Computed values

At the r2SCAN on HSE06 geometries level, Zr on the La site paired with a H interstitial (Zr_La–H_i) in A-type lanthanum(III) oxide (charge +1, spin 1/2, about C1 symmetry, nucleus: H with 1 O at 1.02 Å, 1 Zr at 2.42 Å and 3 La at 2.69 to 2.91 Å, part of the defect and with the most spin) (remark: this charge is never the stable one) shows an A_iso(¹H) of 22.0 MHz, an axial component b of the ¹H hyperfine tensor (with A∥ = a + 2b) of 28.6 MHz and an integrated spin magnetization in the atom's Voronoi volume of 0.330 electrons.
At the r2SCAN with semicore states level, an O atom (bonded to 1 Ga and 2 Zn at 1.84 to 1.92 Å) in amorphous In-Ga-Zn-O (In:Ga:Zn = 1:2:1) (quenched, defect-free, sample ID 8) (remark: such values missed their lab check; a learned potential made the glass) shows a nuclear quadrupole coupling constant C_Q of ¹⁷O of 4.76 MHz.